First-principles data

Q: What does AFQMC on the volume (against r²SCAN) give for antiperovskite SnCa3O?
A: The volume correction ΔV/V from AFQMC is 0.0 %.

Q: What does AFQMC on the volume (against r²SCAN) give for ordered Ba0.75Ca0.25O [Amm2]?
A: The volume correction ΔV/V from AFQMC is -0.3 %.